Computed values

NaAgCl₆ (P-1, triclinic), substitutional sulfur on the chlorine site (SCl) (3-fold site), 1 in every 24 substituted
functional: rVV10
total spin moment m_s of the cell: 1 μB
maximum local spin moment: 0.587 μB